Computed values

With PBE+D3(BJ), we obtain for a sheet of Sn3S2Se4 (space group C2/m) (2 layers) an IP of 6.14 eV.
With r²SCAN, we obtain for tantalum disilicide (TaSi2) (space group No. 151) a D(E) averaged from about 0.4 eV below to about 0.4 eV above E_F of 0.289 states/eV per atom.
With PBEsol, we obtain for Cu substituting for Ni in MnNiP (space group P-62m) (11.1% Cu) a D(E) averaged from about 0.4 eV below to about 0.4 eV above E_F of 0.653 states/eV per atom, a total spin magnetic moment of the cell of 19.24 μ_B and a largest local spin magnetic moment μ_spin of 2.125 μ_B.
With AM05, we obtain for Ti8CN3 (space group No. 21) (remark: doubtful: it includes the strain energy of another functional's geometry) an enthalpy of formation of -1.32 eV/atom.
Calculations on antifluorite dimagnesium stannide (111) (space group No. 225) (film 7.9 angstroms in thickness) with r2SCAN+rVV10 (remark: doubtful: it includes the strain energy of another functional's geometry) yield a specific surface energy of 0.60 J/m2.
With PET-OMat-S (machine-learned potential), we obtain for a neutral C-on-Si antisite (site 1 of 2) in Ge5Si2C (space group P3m1) (32-atom cell, from the pure elements) a defect formation energy of 1.65 eV.
Calculations on β-tin(IV) nitride with HSE06 yield a theoretical electronic band gap of 1.43 eV. Experiment gives Sn3N4 (γ, spinel, Fd-3m) a band gap of 1.6 eV (direct, approximate).
Calculations on rock-salt zirconium mononitride (110) (film 8.1 angstroms in thickness) with PBEsol yield an electron work function of 2.97 eV. Experimentally, ZrN (Fm-3m) has a work function of 3.9 eV.
With BLYP, we obtain for Ta2NbCN2 (010) (space group No. 38) (film 13.7 angstroms in thickness) an electron work function of 3.83 eV.
With HSE06@PBE, we obtain for Hf2SiGeO8 (space group No. 42) a theoretical electronic band gap of 5.97 eV.
Calculations on a neutral In_Ga center (next to 1 Ga and 3 Se) in In2Ga2Se3Te (space group No. 1) (+1% biaxial strain in the (100) plane of the ordered structure, 32-atom supercell, referenced to the pure elements) with PBE+D3(BJ) yield a defect formation energy of -0.01 eV.
Calculations on a neutral Te_Pt center in 1T-platinum ditelluride (supercell of 27 atoms, under tellurium-rich conditions) with vdW-DF-cx (remark: doubtful: it includes the strain energy of another functional's geometry) yield a defect formation energy of 0.91 eV.